First-principles data

[HISS] In on Al's site near the interface of Al2O3 on As-terminated In0.5Ga0.5As(001), 0.2 Å into the amorphous Al2O3 from interface 1, the upper As-terminated (001) face of In0.5Ga0.5As against Al2O3, at a site bonded to 1 As + 4 O (remark: one site in one model; shallow levels aren't counted; includes a wider rearrangement of the stack): stable charge state at the VBM of In0.5Ga0.5As = 0.00 e, lowest-energy charge state with the Fermi level at the In0.5Ga0.5As CBM = -2 e
[HISS] vacant In site close to the coherent, pseudomorphic In0.5Ga0.5As/InP(001) interface, d = 8.1 Å from interface 1 into In0.5Ga0.5As, NN: 4 As (remark: one site in one model; shallow levels aren't counted; the defect moves or rebonds away from this site): stable charge state at the VBM of In0.5Ga0.5As = 3 e, lowest-energy charge state with the Fermi level at the In0.5Ga0.5As CBM = -3 e